compound, symmetry, case, method, remark, formation energy [eV]
ScInTe2, "R3m, No. 160", "neutral In monovacancy, 28-atom cell, from the pure elements", DFT (LDA), doubtful: it includes the strain energy of another functional's geometry, 0.32
La2InGe, "Amm2, No. 38", "neutral Ge monovacancy, 28-atom cell, from the pure elements", r²SCAN+SOC, doubtful: it includes the strain energy of another functional's geometry, 2.87
Ti2NbRu6Al3, "C2/m, No. 12", "neutral Al monovacancy (site 2 of 2), 24-atom cell, from the pure elements", DFT (r2SCAN), -, 5.22
Fr2AgInCl6, Fm-3m, "neutral Cl vacancy, 40-atom cell, from the pure elements", DFT (LDA), doubtful: it includes the strain energy of another functional's geometry, 2.58